DFT results

When a (010)-oriented surface of Co1 Ni1 Si2 in Pmn21, #31 (15.5 Å thick film) is calculated with RPBE, the workfunction is 4.64 eV.